- diamond cubic Si, substitutional Ta (Ta_Si), total magnetic moment 0 μB for q = +1 and 1 μB for q = 0: HISS ΔQ (+1/0) 10.92 amu^½ Å, largest atomic displacement between the +1 and 0 charge states 0.74 Å
- amorphous oxide with a metal composition of In:Ga:Zn = 1:1:2, Ga atom (bonded to 4 O at 1.83 to 1.87 Å), no defects, quench #6: r2SCAN with semicore states (remark: such values missed their lab check; a learned potential made the glass) ⁷¹Ga NMR quadrupolar coupling parameter C_Q -16.9 MHz
- (101)-oriented α-cristobalite SiO2 with a single-silanol surface concentration of 4.9 × 10¹⁴ cm⁻², F atom (in F4HOW; bonded to W; one of 4 alike) of the adsorbed product of the step O-WF5* + H2O → O-WF4(OH)* + HF (earlier: WF6 binds at O-H and loses F as HF), coverage = 0.61/nm2: r2SCAN+rVV10 (remark: the product may have lower forms) bond distance R(F–W) 1.85 Å, Δz above the uppermost heavy atom of the adsorbate-free surface 3.5 Å
- WF4 adsorbed on Si-terminated t-WSi2(112): detailed balance with unit sticking on r2SCAN+rVV10//rev-vdW-DF2 (remark: the same calculation in rev-vdW-DF2 missed its lab check on binding energies; some starts fell apart, so it may be short-lived) lg(k_des/s⁻¹) at T = 200 °C -11.7, lg(k_des/s⁻¹) at T = 300 °C -6.7, lg(k_des/s⁻¹) at T = 400 °C -3.3
- pristine Mo(110), reaction MoCp2H2 → MoH(C5H5)2* + H* (MoCp2H2 = bis(cyclopentadienyl)dihydridomolybdenum) at a full inhibitor layer of bis(dimethylamino)dimethylsilane (bound by SiMe2(NMe2)2 → SiC6H17N2* + ½ H2; 2.0 per nm²), less one molecule per cell,, 1.54 nm² supercell, gas pressure 10 Pa: transition-state theory on r2SCAN+rVV10 (remark: not checked against measurements; with estimated vibrations) Arrhenius activation energy of the surface reaction starting from the adsorbed state at 250 °C 0.27 eV, log10 of the frequency factor for reaction of the adsorbed molecule in s⁻¹ at 250 °C 13.1, lg(k/s⁻¹) for the reaction starting from the adsorbed state, 250 °C 10.5, log10 of the back-reaction rate constant in s⁻¹ at 250 °C 5.7, log10 of the reaction probability per impingement at T = 250 °C 0.0
- reaction Al(hfac)(CH3)* → Al(hfac)* + CH3* on Ru(0001), hfac: hexafluoroacetylacetonate: r2SCAN+rVV10//rev-vdW-DF2 (remark: this method puts whole depositions too far uphill) reaction energy with each species adsorbed separately 0.10 eV
- baddeleyite-type HfO2, interstitial W atom (W_i), charge -3, spin 1/2, about C1 symmetry, nucleus: Hf with 7 O at 2.06 to 2.35 Å and 1 W at 2.73 Å, 2.73 Å from the atom with the most spin: r2SCAN on HSE06 geometries (remark: hardly checked against measurements for such a metal; this charge is never the stable one; the isotropic part lacks core polarization) isotropic component of the ¹⁷⁷Hf hyperfine tensor 24.1 MHz, b(¹⁷⁷Hf) in A∥ = a + 2b 2.09 MHz
- heavily doped InGaZnO4 (R3m) in which 3.1×10²¹ niobium atoms per cm³ replace 25% of the zinc atoms, crystal with separate Ga and Zn layers, neutral dopants in a periodic supercell, undoped r2SCAN lattice parameters, without SOC: TASK on r2SCAN geometries (remark: not checked against measurements) doped-to-undoped band velocity ratio at the Fermi surface, corrected for supercell band folding 1, spectral weight of the band crossing EF after unfolding 95 %, site-projected band weight on Nb (Fermi surface) 1.9 %, projected weight of the undoped band on the atom to be replaced, at the Fermi surface 1.9 %
- the reaction hfac* + CH3OH* → Hhfac* + CH3O* on Ir(111), Hhfac: hexafluoroacetylacetone (enol), hfac: hexafluoroacetylacetonate: harmonic transition-state theory on r2SCAN+rVV10//rev-vdW-DF2 (remark: the same calculation in rev-vdW-DF2 missed its lab check on barriers) log10 kb (s⁻¹ per site, unit coverages) at 300 °C 13.1
- a-InGaZnO4 at a low density of 5.53 g/cm³, O atom (bonded to 2 In, 1 Ga and 1 Zn; 3.06 Å from the defect) at an O vacancy (charge +2; the missing O was bonded to 2 In and 1 Ga; nearest metals In at 2.1 Å, In at 2.5 Å, Ga at 2.6 Å, Ga at 3.2 Å and Zn at 3.6 Å): LAK on r2SCAN geometries (remark: such values missed their lab check; a learned potential made the glass; includes a lasting rearrangement of the glass) ¹⁷O C_Q -2.40 MHz
- an extra F atom in amorphous WN, mean over cells: r2SCAN on a learned potential's geometries (remark: a learned potential made the glass; too high, as those sites weren't relaxed in DFT) median energy of its other sites above the most stable 2.33 eV
- amorphous oxide with a metal composition of In:Ga:Zn = 2:1:1, In atom (bonded to 4 O; 3.33 Å from the defect) at an O vacancy (charge +2; the missing O was bonded to 3 In and 1 Zn; nearest metals In at 2.2 Å, In at 2.6 Å, Zn at 2.7 Å, In at 2.7 Å and In at 3.3 Å): r2SCAN (remark: not checked against measurements; a learned potential made the glass; includes a lasting rearrangement of the glass; without the cell's charged background, about 0.2 eV higher per unit of positive charge; with the core hole its sign may differ) initial-state ΔBE(In 1s) vs. the In mean in the defect-free film 0.57 eV, initial-state contribution to the In 1s binding energy shift, referenced to the same atom with no defect present 0.11 eV
- unsupported (011) nanosheet comprising 8 cationic layers of orthorhombic Pca21-ZrO2, polar axis along c, 5 H2O adsorbed on each surface per 38 Å² cell: r2SCAN+rVV10 (remark: not checked against measurements) mean length of the bonds from OH to its 3 coordinating metal ions at the positive polar termination 2.26 Å, mean Bader charge of μ_3-OH on the face at the positive end of the polarization -0.69 e, mean Bader charge of H2O bound to no cations (at the polarization's positive face) -0.01 e, mean bond distance of H2O with 1 neighboring cation at the surface with positive polarization charge 2.32 Å, mean Bader charge of H2O ligands bound to 1 cation on the face at the positive end of the polarization -0.02 e
- amorphous Al2O3 surface bearing 7.2 OH groups per nm², reaction O-H* + MoOF4 → O-MoOF3* + HF at a full inhibitor layer of aniline (bound by aniline + OH* → C6H6N* + H2O; 4.5 per nm²), in-plane cell area 1.11 nm²: r2SCAN+rVV10 (remark: not checked against measurements; from a constrained structure, not a true saddle; one patch of a glass that a learned potential made; the slab has a lower form; the true top may be higher) energy of the transition state with respect to the separated reactants 1.21 eV, activation barrier from the adsorbed state 1.68 eV, ΔETS, inhibited minus uninhibited surface, each at its best site 2.54 eV
- gas-phase ion-pair formation e⁻ + MoO(Me-amd)2 → MoO(Me-amd)⁺ + Me-amd⁻ + e⁻, Me-amd: N,N'-dimethylacetamidinato: B2GP-PLYP-D3(BJ)//ωB97X-D3(BJ) (remark: not checked against measurements) minimum energy thermochemically required for the reaction at 0 K 9.33 eV
- β-Ga2O3 in C2/m, W on Ga's site, in its lowest form at each charge: HSE06 (remark: not checked against measurements) relaxation volume in charge state +3 with the Fermi level at the valence band maximum 6.9 Å3, ΔV_rel (q = +3, EF = EC) 29.1 Å3, biaxial strain coefficient of the formation energy ((001) plane, tensile strain positive) in charge state +3, Fermi energy at the valence-band maximum -83 meV/%, first derivative of the defect formation energy with respect to tensile strain, [100] uniaxial stress, q = +3, Fermi level pinned at the top of the valence band 30 meV/%
- intermediate in the aqueous oxidation of the Si-Ge bond of Si(GeH3)(OH)2-GeH3 (a cluster model of SiGe) by peracetic acid with HF, 3 further explicit waters, etchant at 1 mol/L, its parts already together, multistep oxidation; at this point: adduct: ωB97M-V/SMD//B3LYP-D4 Si-Ge Wiberg bond order (bond to the leaving group) 0.89, charge of the central Si in Knizia's intrinsic atomic orbital scheme 1.15 e, leaving-germanium IAO charge 0.14 e
- Ca and Hf co-doped wurtzite AlN (25% and 25% of cation sites, respectively), zero stress, one Al24Ca12Hf12N48 special quasirandom structure (SQS), single-domain: r2SCAN+rVV10 e33 (clamped-ion) -0.47 C/m2, internal-strain contribution to the piezoelectric constant e33 3.05 C/m2, clamped-ion elastic stiffness C33 331 GPa
- monolayer phosphorene (free-standing) containing As_P: HSE06 (remark: such sites, shapes and spins missed their lab check) spin magnetic moment per supercell, charge state 0 0.0 μB, d(As–P) to the nearest neighbour at q = 0 2.33 Å, q_Bader(As), charge state 0 0.25 e
- clean (110)-oriented RuO2 surface, reaction H2 → H* + H*, 1.18 nm² supercell, gas pressure 10 Pa: transition-state theory on rev-vdW-DF2//r2SCAN+rVV10 (remark: r2SCAN+rVV10 missed its lab check on barriers; its electronic state is in doubt; r2SCAN+rVV10's magnetism here may be an artefact; the product can fall back, so it assumes a further step that takes 1 s) log10 of the net rate per site in s⁻¹ at 150 °C, ignoring competing reactions -0.9, log10 of the net rate per site in s⁻¹ at 250 °C, ignoring competing reactions -2.7, log10 of the net rate per site in s⁻¹ at 350 °C, ignoring competing reactions -4.0, log10 of the net rate per site in s⁻¹ at 450 °C, ignoring competing reactions -4.9
- wurtzite AlN in P6_3mc, interstitial Mo diffusion, path: the lowest for long-range travel within one plane, charge +2: HSE06 (remark: the supercell may bias an open shell's anisotropy; not checked against measurements) lowest principal value of the migration dipole tensor, P_saddle − ⟨P_ground⟩ with the ground state averaged over its orientations (positive when it dilates the lattice) -6.9 eV, middle principal value of the elastic dipole difference between the transition state and the orientational average of the ground state, positive for expansion 0.6 eV, ΔP_max, largest principal elastic dipole of the transition state after subtracting the orientation-averaged ground-state dipole (positive for dilatation of the crystal) 7.2 eV
- Ti(CH3CH(CH3)OH)(CH3CH(CH3)O)3(NH2) adsorbed on N/Ti-terminated TiN(100): optB88-vdW//rev-vdW-DF2 (remark: the same calculation in rev-vdW-DF2 missed its lab check) formation energy E_f with respect to solid titanium and gaseous CH4, H2O, NH3 and H2 -0.46 eV